First-principles data

electron-induced heterolytic cleavage SO(OH)₂ → SO₂(OH)⁺ + H⁻ in the gas phase, parent molecule: sulfurous acid by ωB97M-V//ωB97X-D3(BJ) (remark: not checked against measurements) => reaction threshold energy from thermochemistry at 0 K 12.59 eV
dissociative attachment of a free electron to RuI₂(CO)₃ (gas phase, products RuI(CO)₃⁻ and I) by ωB97M-V//ωB97X-D3(BJ) (remark: not checked against measurements) => reaction threshold energy from thermochemistry at 0 K -0.79 eV
CH₃⁻ formation from gaseous NiPr₂ by electron-induced ion-pair dissociation, leaving CH₃CHNCH(CH₃)₂⁺, parent molecule: diisopropylaminyl radical by CCSD(T)//ωB97X-D3(BJ) (remark: not checked against measurements) => reaction threshold energy from thermochemistry at 0 K 9.27 eV
gas-phase dissociative electron attachment e⁻ + SiEt2 → SiEt⁻ + C2H5 by B2GP-PLYP-D3(BJ)//ωB97X-D3(BJ) (remark: not checked against measurements) => reaction threshold energy from thermochemistry at 0 K 2.08 eV
the gas-phase dissociative electron attachment e⁻ + ZrCp2Me2 → ZrCpMe2⁻ + Cp by r2SCAN-D4//ωB97X-D3(BJ) (remark: not checked against measurements; a ground state's spin is unsure) => reaction threshold energy from thermochemistry at 0 K 3.87 eV
gas-phase dissociative electron attachment e⁻ + AlH(NEtMe) → Al(NEtMe) + H⁻ by PBE0-D3(BJ)//ωB97X-D3(BJ) (remark: not checked against measurements) => reaction threshold energy from thermochemistry at 0 K 1.21 eV
gas-phase dissociative ionization e⁻ + Si(OMe) → Si⁺ + OCH3 + 2 e⁻ by PBE0-D3(BJ)//ωB97X-D3(BJ) (remark: not checked against measurements) => reaction threshold energy from thermochemistry at 0 K 12.57 eV
gas-phase dissociative electron attachment e⁻ + La(tBu)Cl2 → LaCl2⁻ + tBu by r2SCAN-D4//ωB97X-D3(BJ) (remark: not checked against measurements) => reaction threshold energy from thermochemistry at 0 K 1.07 eV
the gas-phase dissociative ionization e⁻ + SnMe(NMe2)2 → SnMe(NMe2) + NMe2⁺ + 2 e⁻ by r2SCAN-D4//ωB97X-D3(BJ) (remark: not checked against measurements; a ground state's spin is unsure; the ion is taken intact, though it has a lower isomer) => reaction threshold energy from thermochemistry at 0 K 9.63 eV
gas-phase dissociative electron attachment e⁻ + SnMe3(CF3) → SnMe3⁻ + CF3 by PBE0-D3(BJ)//ωB97X-D3(BJ) (remark: not checked against measurements) => reaction threshold energy from thermochemistry at 0 K 1.41 eV
electron-induced heterolytic cleavage WOI₂ → WOI⁺ + I⁻ in the gas phase by PBE0-D3(BJ)//ωB97X-D3(BJ) (remark: not checked against measurements) => reaction threshold energy from thermochemistry at 0 K 8.60 eV
gas-phase electron-impact dissociative ionization e + AlH₃(NH₃) → AlH₃⁺ + NH₃ + 2e by B2GP-PLYP-D3(BJ)//ωB97X-D3(BJ) (remark: not checked against measurements) => reaction threshold energy from thermochemistry at 0 K 11.44 eV
gas-phase dissociative electron attachment e⁻ + ScEtCl2 → ScCl2⁻ + C2H5 by r2SCAN-D4//ωB97X-D3(BJ) (remark: not checked against measurements) => reaction threshold energy from thermochemistry at 0 K 1.38 eV
gas-phase ion-pair formation e⁻ + Se(SiMe3)Cl → Se(SiMe3)⁺ + Cl⁻ + e⁻ by PBE0-D3(BJ)//ωB97X-D3(BJ) (remark: not checked against measurements) => reaction threshold energy from thermochemistry at 0 K 7.52 eV
dissociative attachment of a free electron to NbI₄ (gas phase, products NbI₃⁻ and I) by CCSD(T)//ωB97X-D3(BJ) (remark: not checked against measurements; a large triples correction) => reaction threshold energy from thermochemistry at 0 K 0.27 eV
gas-phase dissociative ionization e⁻ + HNEt2 → CH3CHNHCH2CH3⁺ + H + 2 e⁻, parent molecule: diethylamine by PBE0-D3(BJ)//ωB97X-D3(BJ) => reaction threshold energy from thermochemistry at 0 K 8.95 eV